Calculated properties

At the DFT-HSE06 level, CaW2O6 (Pnma, orthorhombic) (remark: the magnetic order is undecided) shows a site magnetic moment (max.) of 0.22 μ_B, a net magnetization of 0.10 T and an energy of the lowest non-ferromagnetic order relative to the ferromagnetic state of 3 meV per magnetic atom. According to DFT-r2SCAN, Zr5Mn (Cmmm, orthorhombic) has a theoretical density of 6.71 g/cm³, a signed distance to the hull of all other phases (positive above) of 116 meV atom⁻¹, an E_coh of 5.20 eV/atom and a total DOS at the Fermi energy of 0.60 per eV per atom. At the DFT-r2SCAN level, α-LiAlO2 (R-3m) shows a theoretical density of 3.42 g/cm³, a signed distance to the hull of all other phases (positive above) of -82 meV atom⁻¹ and an E_coh of 5.68 eV/atom. In the lab, LiAlO2 (R-3m) shows a density of 3.41 g/cm³ (α). According to r2SCAN+U, Zr2SnO6 (C2/m) has a bulk modulus B of 218 GPa.